compound; case; theory; remark; difference of the Zr 3d binding energy from that of gaseous ZrF4 (the solid's counted from the Fermi level, and the gas's from the vacuum level) [eV]
orthorhombic Hf₀.₅Zr₀.₅O₂ film between (001)-oriented tungsten electrodes, with 6.0 extra oxygen atoms per square nanometer; "Zr atom (bonded to 7 O at 2.05 to 2.49 Å; 2.3 Å from the defect's centre; 3.0 Å into the orthorhombic Hf0.5Zr0.5O2 from the electrode's outer plane that the polarization points towards) at an O vacancy (2.1 Å into the orthorhombic Hf0.5Zr0.5O2 from the electrode's outer plane that the polarization points towards) in a stack"; PBEsol ΔSCF on r2SCAN geometries; "atoms' shifts narrowly missed their lab check; one small model of the interface; the stack has a lower, rebuilt form; a final state screened by an electron from the metal, up to 1 eV under the poorly screened one; the oxide's binding energies are probably too high"; -9.50